First-principles data

* Au$_{5}$Sn in R32, $\mathrm{Al_{Sn}}$ center, 1/4 substitution: DFT (LDA) density of states within about 0.4 eV of the Fermi level 0.301 states/eV per atom